Q: What does DFT (r2SCAN) give for a neutral C interstitial in NbRh7 [Fm-3m] (32-atom cell)?
A: The largest host-atom relaxation distance is 0.077 Å.

Q: What does DFT (r2SCAN) give for a neutral H interstitial in YZr5N6 [C2/m] (36-atom cell)?
A: The largest host-atom relaxation distance is 0.169 Å.

Q: What does DFT (r2SCAN) give for a V$_\text{In}$ (q = 0) center (11-fold site) in Co$_2$In$_3$ [P$\bar{3}$m1] (30-atom host supercell) (remark: doubtful: the cells may differ in a second way, such as a distortion that only some of them made, so their differences needn't come from the stated change)?
A: The largest host-atom relaxation distance is 0.576 Å.

Q: What does DFT (r2SCAN) give for a V$_\text{Au}$ (q = 0) center in Ni$_4$AuGa$_3$ [P4/mmm] (32-atom host supercell)?
A: The largest host-atom relaxation distance is 0.107 Å.

Task: estimate the DFT (r2SCAN) result for a N$_\text{i}$ (q = 0) center in Pd$_3$Ni [P4/mmm] (32-atom host supercell).
Answer: largest host-atom relaxation distance 0.299 Å

Task: estimate the DFT (r2SCAN) result for a V$_\text{Ir}$ (q = 0) center in Mg$_3$IrCu$_2$ [P$\bar{3}$m1] (48-atom host supercell).
Answer: largest host-atom relaxation distance 0.103 Å

Task: estimate the DFT (r2SCAN) result for a Zr$_\text{i}$ (q = 0) center in Zr$_2$TaC$_2$ [C2/c] (30-atom host supercell).
Answer: largest host-atom relaxation distance 1.085 Å

Q: What does DFT (r2SCAN) give for a Ti$_\text{i}$ (q = 0) center in NbTi$_3$O$_8$ [Pmm2] (24-atom host supercell)?
A: The largest host-atom relaxation distance is 0.433 Å.